DFT results

Within PBEsol on HSE06 geometries, Al on Ga's site next to Mn on Ga's site in wurtzite GaN (P63mc) (charge +1, spin 3/2, about C1 symmetry, nucleus: Ga with 4 N at 1.93 to 2.00 Å, 3.21 Å from the atom with the most spin) is found to have a CQ(⁶⁹Ga) of 15.8 MHz and a spin density integrated over the atom's Voronoi cell of 0.012 electrons.